Calculations on an In atom (neighbours O at 2.06, 2.14, 2.14, 2.17 and 2.26 Å; nearest metal Zn at 3.20 Å; 5.04 Å from the defect) at an O vacancy (charge +1; the missing O was bonded to 1 In, 1 Ga and 1 Zn; nearest metals In at 1.7 Å, Zn at 1.9 Å, Ga at 2.7 Å, Zn at 2.9 Å and Zn at 3.6 Å) in amorphous InGaZnO4 of low density (4.75 g/cm³) with LAK on r2SCAN geometries (remark: a learned potential made the glass; this form is never the stable one in HSE06) yield a s-orbital spin population in the atom's PAW sphere of 0.005 electrons, a p-projected spin density integrated over the atomic PAW sphere of 0.003 electrons and a d-orbital spin population in the atom's PAW sphere of 0.001 electrons.
With DFT (r2SCAN), we obtain for a Ga atom (neighbours O at 1.84, 1.90 and 1.91 Å; nearest metal Zn at 2.74 Å; 1.82 Å from the defect) with the most spin in its sphere at an O vacancy (charge +1; the missing O was bonded to 2 Ga and 1 Zn; nearest metals Zn at 1.5 Å, Ga at 1.8 Å, Ga at 3.0 Å, Ga at 3.1 Å and Ga at 3.3 Å) in amorphous oxide of Ga and Zn in the atomic ratio 1:1 (remark: a learned potential made the glass; this form is never the stable one in HSE06) a s-orbital spin population in the atom's PAW sphere of 0.113 electrons, a p-projected spin density integrated over the atomic PAW sphere of 0.099 electrons and a d-orbital spin population in the atom's PAW sphere of 0.004 electrons.
Calculations on an In atom (neighbours O at 2.12, 2.12, 2.14, 2.18 and 2.53 Å; H at 2.23 Å; nearest metal In at 3.37 Å; 2.23 Å from the defect) at interstitial H (charge 0; as H on metal; nearest metals Zn at 1.7 Å, In at 2.2 Å, In at 2.8 Å, In at 3.0 Å and Ga at 3.2 Å) in amorphous 10:1:1 indium-gallium-zinc oxide with DFT (r2SCAN) (remark: a learned potential made the glass; the structure isn't a minimum in HSE06; this form is never the stable one in HSE06) yield a s-orbital spin population in the atom's PAW sphere of -0.003 electrons, a p-projected spin density integrated over the atomic PAW sphere of 0.000 electrons and a d-orbital spin population in the atom's PAW sphere of 0.005 electrons.
With DFT (r2SCAN), we obtain for an In atom (neighbours O at 2.06, 2.15, 2.17, 2.19 and 2.29 Å; nearest metal Zn at 3.02 Å; 5.62 Å from the defect) at an O vacancy (charge +1; the missing O was bonded to 1 In and 3 Zn; nearest metals Zn at 1.7 Å, Zn at 2.3 Å, Zn at 2.4 Å, In at 2.6 Å and Zn at 3.3 Å) in amorphous oxide of In and Zn in the atomic ratio 1:5 (remark: a learned potential made the glass; this form is never the stable one in HSE06) a s-orbital spin population in the atom's PAW sphere of 0.003 electrons, a p-projected spin density integrated over the atomic PAW sphere of 0.002 electrons and a d-orbital spin population in the atom's PAW sphere of 0.000 electrons.